First-principles data

Q: What does r2SCAN give for oxygen vacancy in amorphous indium–gallium–zinc oxide (In:Ga:Zn atomic ratio 2:3:1) (site average) (remark: a learned potential made the glass; not checked against measurements; the RPA puts such levels lower in energy; some of its traps are shallow in r2SCAN, and may ionise in a larger cell)?
A: The (0/2+) level's depth below the conduction band minimum is -0.29 eV.